With r²SCAN+rVV10, we obtain for tetragonal thorium protactinium carbide ThPa3C4 (P4/mmm) a total magnetic moment per atom of 0.0 μ_B/atom.